Calculations on O-atom loss on electron ionization of gaseous TaO(OH) (products: Ta(OH)⁺ + O + 2 e⁻) with B2GP-PLYP-D3(BJ)//ωB97X-D3(BJ) (remark: not checked against measurements; a ground state's spin is unsure) yield an Eth (thermochemical, 0 K) of 15.10 eV.
With HSE06 on r²SCAN geometries, we obtain for interstitial Tl in amorphous SiO2 (q = +1 e, Fermi level in mid-gap, arithmetic mean over the global-minimum sites of the cells) (remark: not checked against measurements; a learned potential made the glass) a solution energy relative to an isolated Tl atom of -2.22 eV.
With PBEsol, we obtain for lutetium-doped wurtzite AlN (8.33% of cation sites) ((0001) film with εxx = εyy = +2% in the film plane, one Al44Lu4N48 SQS supercell, all dipoles reversed together via the layered hexagonal structure) (remark: not checked against measurements) an activation barrier for ferroelectric switching of 224.1 meV per formula unit, an energy offset of the reversed-polarization state from the starting state, without dopant migration of 0.2 meV per formula unit and a Psp (half the switching charge along c) of 116.4 μC/cm2.
Calculations on CuBi (space group Pmma, No. 51) (at the r2SCAN equilibrium geometry, lattice constants ordered b < a < c) with PBEsol (remark: without dispersion, so weakly bound layers or chains may lie too far apart) yield a ⟨vF⟩ of 8.63 ×10⁵ m/s.
With DD-r²SCAN, we obtain for a native oxygen interstitial in InGaZnO4 (IGZO) (space group P2/m, No. 10) (ordered-cation model, N↑ − N↓ equivalent to 0 μB at q = +2 and 1 μB at q = +1) (remark: one vibration describes it poorly; the carrier changes its orbital on the way; from an extrapolated curve; such barriers missed their lab check, and real ones can be far lower) a Marcus activation energy for electron capture by the defect in charge state +2 of 0.01 eV and a Marcus-theory energy barrier to hole capture, initial charge +1 of 0.51 eV.
With ωB97M-V//PBE0-D3(BJ), we obtain for the gas-phase reaction ZnH2 + H2O → ZnH(OH) + H2 (remark: not checked against measurements; the barrier from the reactants' complex may be much higher) a ΔH^‡ at 298 K for one step, referenced to isolated reactants of 70.6 kJ mol⁻¹, a Gibbs free energy of activation at 298 K and 1 bar (one step, relative to separated reactants) of 105 kJ mol⁻¹, a Gibbs free energy of activation at 500 K and 1 bar (one step, relative to separated reactants) of 128 kJ mol⁻¹ and a Gibbs free energy of activation at 700 K and 1 bar (one step, relative to separated reactants) of 151 kJ mol⁻¹.
With r²SCAN+rVV10, we obtain for the etch reaction NiCl2(s) + 2 Hacac(g) → Ni(acac)2(g) + 2 HCl(g) of bulk crystalline NiCl2 (space group R-3m) (remark: another spin state is close in energy) an overall reaction energy per atom removed of 1.90 eV.
Calculations on a Cl atom (bonded to Al of the surface) of reacted MoO2Cl2 (split into ClMoO2 (on Al and N) and Cl (on Al)) on bare AlN (10-10) substrate (adsorption density 1.08 nm⁻²) with HSE06 ΔSCF on r²SCAN+rVV10 geometries (remark: its lab check passed, but had no case like this; other products may be lower) yield a Cl 2p3/2 core ionization energy (relative to the vacuum level of the surface with no adsorbate, calibrated using one experimental peak) of 202.71 eV.